DFT results

revPBE gives Li4AsH (I41/a) (-2.25% uniaxial strain along [001]) a calculated band gap of 0.96 eV.
HSE06@PBE predicts that Ga2AlP3 (Imm2) has a calculated band gap of 2.33 eV.
HSE06@PBE predicts that monoclinic Be₂Na₂O₃ (P2₁/c, #14) (sheared by +1.12% between the [001] and [010] axes) has a calculated band gap of 6.18 eV.
PBE predicts that RuNiAl2 (P4/mmm) has a calculated band gap of 0.00 eV.
B3LYP gives monoclinic Cu₃InO₂ (P2, #3) ((001) biaxial strain, ε = +3.6%) a calculated band gap of 1.05 eV.
GFN1-xTB (tight binding) gives orthorhombic Nb₂ReS₈W (Pmm2, #25) ((001) plane strained biaxially by -3%, remaining dimensions unchanged) (remark: doubtful: it relaxed to a cell whose proportions differ from the given one's by over 8%) a calculated band gap of 0.00 eV.
PBE predicts that cubic BiPdYb (F4̄3m, #216) (remark: 4f levels left out) has a calculated band gap of 0.00 eV.
GW (G₀W₀@PBE) predicts that Al4P3As (Cm) (+3.6% biaxial strain in the (001) plane) has a calculated band gap of 1.89 eV.